Q: What does a collision-limit estimate on ωB97M-V//PBE0-D3(BJ) give for the gas-phase reaction ZnHCl → ZnH + Cl (remark: not checked against measurements)?
A: The log10 of an upper bound on the high-pressure rate constant in s⁻¹ (200 °C) is -33.9, the log10 of an upper bound on the high-pressure rate constant in s⁻¹ (300 °C) is -25.2 and the log10 of an upper bound on the high-pressure rate constant in s⁻¹ (400 °C) is -19.0.

Task: estimate the a collision-limit estimate on r2SCAN-D4//PBE0-D3(BJ) result for the gas-phase reaction [Zn(NH2)2]2 → 2 Zn(NH2)2 (remark: not checked against measurements).
Answer: log10 of an upper bound on the high-pressure rate constant in s⁻¹ (200 °C) 3.8, log10 of an upper bound on the high-pressure rate constant in s⁻¹ (300 °C) 6.5 and log10 of an upper bound on the high-pressure rate constant in s⁻¹ (400 °C) 8.3

Task: estimate the a collision-limit estimate on ωB97M(2)//PBE0-D3(BJ) result for the gas-phase reaction Zr(NMe2)3(OtBu) → Zr(NMe2)2(OtBu) + NMe2 (remark: not checked against measurements).
Answer: log10 of an upper bound on the high-pressure rate constant in s⁻¹ (200 °C) -20.7, log10 of an upper bound on the high-pressure rate constant in s⁻¹ (300 °C) -13.6 and log10 of an upper bound on the high-pressure rate constant in s⁻¹ (400 °C) -8.6

Q: What does a collision-limit estimate on ωB97M(2)//PBE0-D3(BJ) give for the gas-phase reaction IrCp(C2H4)(CO) → IrCp(C2H4) + CO (remark: not checked against measurements)?
A: The log10 of an upper bound on the high-pressure rate constant in s⁻¹ (200 °C) is -10.2, the log10 of an upper bound on the high-pressure rate constant in s⁻¹ (300 °C) is -5.3 and the log10 of an upper bound on the high-pressure rate constant in s⁻¹ (400 °C) is -1.8.

Q: What does a collision-limit estimate on ωB97M-V//PBE0-D3(BJ) give for the gas-phase reaction InCl2(NH2) → InCl2 + NH2 (remark: not checked against measurements)?
A: The log10 of an upper bound on the high-pressure rate constant in s⁻¹ (200 °C) is -14.1, the log10 of an upper bound on the high-pressure rate constant in s⁻¹ (300 °C) is -8.6 and the log10 of an upper bound on the high-pressure rate constant in s⁻¹ (400 °C) is -4.7.

Task: estimate the a collision-limit estimate on CCSD(T)//PBE0-D3(BJ) result for the gas-phase reaction Sn(NH2)(NMe2)3 → Sn(NH2)(NMe2)2 + NMe2 (remark: not checked against measurements).
Answer: log10 of an upper bound on the high-pressure rate constant in s⁻¹ (200 °C) -7.0, log10 of an upper bound on the high-pressure rate constant in s⁻¹ (300 °C) -2.2 and log10 of an upper bound on the high-pressure rate constant in s⁻¹ (400 °C) 1.1

Q: What does a collision-limit estimate on PBE0-D3(BJ) give for the gas-phase reaction SiMe3(OtBu) → SiMe3 + OtBu (remark: not checked against measurements)?
A: The log10 of an upper bound on the high-pressure rate constant in s⁻¹ (200 °C) is -31.4, the log10 of an upper bound on the high-pressure rate constant in s⁻¹ (300 °C) is -22.5 and the log10 of an upper bound on the high-pressure rate constant in s⁻¹ (400 °C) is -16.2.

Task: estimate the a collision-limit estimate on ωB97M-V//PBE0-D3(BJ) result for the gas-phase reaction AlCl2(OtBu) → AlCl2 + OtBu (remark: not checked against measurements).
Answer: log10 of an upper bound on the high-pressure rate constant in s⁻¹ (200 °C) -33.8, log10 of an upper bound on the high-pressure rate constant in s⁻¹ (300 °C) -24.4 and log10 of an upper bound on the high-pressure rate constant in s⁻¹ (400 °C) -17.9

Task: estimate the a collision-limit estimate on CCSD(T)//PBE0-D3(BJ) result for the gas-phase reaction SiHMe3 → SiHMe2 + Me (remark: not checked against measurements).
Answer: log10 of an upper bound on the high-pressure rate constant in s⁻¹ (200 °C) -22.9, log10 of an upper bound on the high-pressure rate constant in s⁻¹ (300 °C) -15.6 and log10 of an upper bound on the high-pressure rate constant in s⁻¹ (400 °C) -10.5

Task: estimate the a collision-limit estimate on PBE0-D3(BJ) result for the gas-phase reaction TiCl2(OH)2 → TiCl2(OH) + OH (remark: not checked against measurements).
Answer: log10 of an upper bound on the high-pressure rate constant in s⁻¹ (200 °C) -27.9, log10 of an upper bound on the high-pressure rate constant in s⁻¹ (300 °C) -19.9 and log10 of an upper bound on the high-pressure rate constant in s⁻¹ (400 °C) -14.4

Q: What does a collision-limit estimate on ωB97M-V//PBE0-D3(BJ) give for the gas-phase reaction Ru(CO)4(SMe2) → Ru(CO)3(SMe2) + CO (remark: not checked against measurements)?
A: The log10 of an upper bound on the high-pressure rate constant in s⁻¹ (200 °C) is 5.5, the log10 of an upper bound on the high-pressure rate constant in s⁻¹ (300 °C) is 7.6 and the log10 of an upper bound on the high-pressure rate constant in s⁻¹ (400 °C) is 9.2.

Task: estimate the a collision-limit estimate on ωB97M(2)//PBE0-D3(BJ) result for the gas-phase reaction [LiMe]2 → 2 LiMe (remark: not checked against measurements).
Answer: log10 of an upper bound on the high-pressure rate constant in s⁻¹ (200 °C) -3.5, log10 of an upper bound on the high-pressure rate constant in s⁻¹ (300 °C) 0.0 and log10 of an upper bound on the high-pressure rate constant in s⁻¹ (400 °C) 2.5

Task: estimate the a collision-limit estimate on CCSD(T)//PBE0-D3(BJ) result for the gas-phase reaction SiH3(iBu) → SiH3 + iBu (remark: not checked against measurements).
Answer: log10 of an upper bound on the high-pressure rate constant in s⁻¹ (200 °C) -20.0, log10 of an upper bound on the high-pressure rate constant in s⁻¹ (300 °C) -13.2 and log10 of an upper bound on the high-pressure rate constant in s⁻¹ (400 °C) -8.4

Task: estimate the a collision-limit estimate on r2SCAN-D4//PBE0-D3(BJ) result for the gas-phase reaction SnH2Br2 → SnHBr2 + H (remark: not checked against measurements).
Answer: log10 of an upper bound on the high-pressure rate constant in s⁻¹ (200 °C) -13.8, log10 of an upper bound on the high-pressure rate constant in s⁻¹ (300 °C) -8.4 and log10 of an upper bound on the high-pressure rate constant in s⁻¹ (400 °C) -4.6

Task: estimate the a collision-limit estimate on ωB97M-V//PBE0-D3(BJ) result for the gas-phase reaction CoCp(CO)(NMe3) → CoCp(CO) + NMe3 (remark: not checked against measurements; a ground state's spin is unsure).
Answer: log10 of an upper bound on the high-pressure rate constant in s⁻¹ (200 °C) 11.0, log10 of an upper bound on the high-pressure rate constant in s⁻¹ (300 °C) 12.2 and log10 of an upper bound on the high-pressure rate constant in s⁻¹ (400 °C) 13.0

Task: estimate the a collision-limit estimate on CCSD(T)//PBE0-D3(BJ) result for the gas-phase reaction HfMe(OMe)3 → HfMe(OMe)2 + OMe (remark: not checked against measurements).
Answer: log10 of an upper bound on the high-pressure rate constant in s⁻¹ (200 °C) -38.2, log10 of an upper bound on the high-pressure rate constant in s⁻¹ (300 °C) -28.1 and log10 of an upper bound on the high-pressure rate constant in s⁻¹ (400 °C) -20.9

Task: estimate the a collision-limit estimate on PBE0-D3(BJ) result for the gas-phase reaction Ni(CO)3(NCMe) → Ni(CO)3 + MeCN (NCMe: acetonitrile) (remark: not checked against measurements).
Answer: log10 of an upper bound on the high-pressure rate constant in s⁻¹ (200 °C) 10.8, log10 of an upper bound on the high-pressure rate constant in s⁻¹ (300 °C) 11.9 and log10 of an upper bound on the high-pressure rate constant in s⁻¹ (400 °C) 12.7

Task: estimate the a collision-limit estimate on ωB97M-V//PBE0-D3(BJ) result for the gas-phase reaction SnH3(NH2) → SnH3 + NH2 (remark: not checked against measurements).
Answer: log10 of an upper bound on the high-pressure rate constant in s⁻¹ (200 °C) -16.5, log10 of an upper bound on the high-pressure rate constant in s⁻¹ (300 °C) -10.6 and log10 of an upper bound on the high-pressure rate constant in s⁻¹ (400 °C) -6.5

Q: What does a collision-limit estimate on r2SCAN-D4//PBE0-D3(BJ) give for the gas-phase reaction InH2(OEt) → InH(OEt) + H (remark: not checked against measurements)?
A: The log10 of an upper bound on the high-pressure rate constant in s⁻¹ (200 °C) is -14.0, the log10 of an upper bound on the high-pressure rate constant in s⁻¹ (300 °C) is -8.7 and the log10 of an upper bound on the high-pressure rate constant in s⁻¹ (400 °C) is -4.9.

Task: estimate the a collision-limit estimate on r2SCAN-D4//PBE0-D3(BJ) result for the gas-phase reaction BH2(OiPr) → BH2 + OiPr (remark: not checked against measurements).
Answer: log10 of an upper bound on the high-pressure rate constant in s⁻¹ (200 °C) -43.1, log10 of an upper bound on the high-pressure rate constant in s⁻¹ (300 °C) -32.3 and log10 of an upper bound on the high-pressure rate constant in s⁻¹ (400 °C) -24.6

Task: estimate the a collision-limit estimate on PBE0-D3(BJ) result for the gas-phase reaction Rh(MeCp)(C2H4)2 → Rh(MeCp)(C2H4) + C2H4 (remark: not checked against measurements).
Answer: log10 of an upper bound on the high-pressure rate constant in s⁻¹ (200 °C) 0.0, log10 of an upper bound on the high-pressure rate constant in s⁻¹ (300 °C) 3.2 and log10 of an upper bound on the high-pressure rate constant in s⁻¹ (400 °C) 5.4

Q: What does a collision-limit estimate on ωB97M(2)//PBE0-D3(BJ) give for the gas-phase reaction As(SiMe3)3 → As(SiMe3)2 + SiMe3 (remark: not checked against measurements)?
A: The log10 of an upper bound on the high-pressure rate constant in s⁻¹ (200 °C) is -13.7, the log10 of an upper bound on the high-pressure rate constant in s⁻¹ (300 °C) is -7.7 and the log10 of an upper bound on the high-pressure rate constant in s⁻¹ (400 °C) is -3.5.

Task: estimate the a collision-limit estimate on PBE0-D3(BJ) result for the gas-phase reaction BF → B + F (remark: not checked against measurements).
Answer: log10 of an upper bound on the high-pressure rate constant in s⁻¹ (200 °C) -66.1, log10 of an upper bound on the high-pressure rate constant in s⁻¹ (300 °C) -51.7 and log10 of an upper bound on the high-pressure rate constant in s⁻¹ (400 °C) -41.6

Q: What does a collision-limit estimate on PBE0-D3(BJ) give for the gas-phase reaction Zr(nPr)(OMe)3 → Zr(OMe)3 + nPr (remark: not checked against measurements)?
A: The log10 of an upper bound on the high-pressure rate constant in s⁻¹ (200 °C) is -9.3, the log10 of an upper bound on the high-pressure rate constant in s⁻¹ (300 °C) is -4.1 and the log10 of an upper bound on the high-pressure rate constant in s⁻¹ (400 °C) is -0.4.

Task: estimate the a collision-limit estimate on r2SCAN-D4//PBE0-D3(BJ) result for the gas-phase reaction GaHI2 → GaI2 + H (remark: not checked against measurements).
Answer: log10 of an upper bound on the high-pressure rate constant in s⁻¹ (200 °C) -15.2, log10 of an upper bound on the high-pressure rate constant in s⁻¹ (300 °C) -9.6 and log10 of an upper bound on the high-pressure rate constant in s⁻¹ (400 °C) -5.7

Q: What does a collision-limit estimate on PBE0-D3(BJ) give for the gas-phase reaction InMe3(NMe3) → InMe3 + NMe3 (remark: not checked against measurements)?
A: The log10 of an upper bound on the high-pressure rate constant in s⁻¹ (200 °C) is 10.2, the log10 of an upper bound on the high-pressure rate constant in s⁻¹ (300 °C) is 11.5 and the log10 of an upper bound on the high-pressure rate constant in s⁻¹ (400 °C) is 12.5.

Task: estimate the a collision-limit estimate on r2SCAN-D4//PBE0-D3(BJ) result for the gas-phase reaction HfCp(NMe2)3 → HfCp(NMe2)2 + NMe2 (remark: not checked against measurements).
Answer: log10 of an upper bound on the high-pressure rate constant in s⁻¹ (200 °C) -18.3, log10 of an upper bound on the high-pressure rate constant in s⁻¹ (300 °C) -11.6 and log10 of an upper bound on the high-pressure rate constant in s⁻¹ (400 °C) -6.9

Task: estimate the a collision-limit estimate on PBE0-D3(BJ) result for the gas-phase reaction ZnCl(NHiPr) → ZnCl + NHiPr (remark: not checked against measurements).
Answer: log10 of an upper bound on the high-pressure rate constant in s⁻¹ (200 °C) -14.5, log10 of an upper bound on the high-pressure rate constant in s⁻¹ (300 °C) -8.7 and log10 of an upper bound on the high-pressure rate constant in s⁻¹ (400 °C) -4.6

Task: estimate the a collision-limit estimate on PBE0-D3(BJ) result for the gas-phase reaction Si(vinyl)(OMe)3 → Si(OMe)3 + vinyl (remark: not checked against measurements).
Answer: log10 of an upper bound on the high-pressure rate constant in s⁻¹ (200 °C) -26.9, log10 of an upper bound on the high-pressure rate constant in s⁻¹ (300 °C) -18.8 and log10 of an upper bound on the high-pressure rate constant in s⁻¹ (400 °C) -13.2

Q: What does a collision-limit estimate on ωB97M-V//PBE0-D3(BJ) give for the gas-phase reaction Cr(iPr-amd)3 → Cr(iPr-amd)2 + iPr-amd (iPr-amd: N,N'-diisopropylacetamidinato) (remark: not checked against measurements)?
A: The log10 of an upper bound on the high-pressure rate constant in s⁻¹ (200 °C) is -10.5, the log10 of an upper bound on the high-pressure rate constant in s⁻¹ (300 °C) is -4.8 and the log10 of an upper bound on the high-pressure rate constant in s⁻¹ (400 °C) is -0.7.

Q: What does a collision-limit estimate on r2SCAN-D4//PBE0-D3(BJ) give for the gas-phase reaction WOCl4(py) → WOCl4 + pyridine (py: pyridine) (remark: not checked against measurements)?
A: The log10 of an upper bound on the high-pressure rate constant in s⁻¹ (200 °C) is 8.8, the log10 of an upper bound on the high-pressure rate constant in s⁻¹ (300 °C) is 10.5 and the log10 of an upper bound on the high-pressure rate constant in s⁻¹ (400 °C) is 11.7.

Q: What does a collision-limit estimate on ωB97M-V//PBE0-D3(BJ) give for the gas-phase reaction GaH2(NEt2) → GaH(NEt2) + H (remark: not checked against measurements)?
A: The log10 of an upper bound on the high-pressure rate constant in s⁻¹ (200 °C) is -20.8, the log10 of an upper bound on the high-pressure rate constant in s⁻¹ (300 °C) is -14.2 and the log10 of an upper bound on the high-pressure rate constant in s⁻¹ (400 °C) is -9.6.